First-principles data

crystal; case; theory; remark; segregation energy relative to the equivalent site in bulk NiAl (negative if bound), most stable site [eV]
S on the Ni site at the Σ3 (111)[1-10] symmetric tilt grain boundary of CsCl-type NiAl; areal solute density 1.76 atoms/nm²; r2SCAN; not checked against measurements; -1.56